formula; functional; interfacial energy [J/m^2]
VB₂/H-terminated diamond (111) contact; r²SCAN; 2.33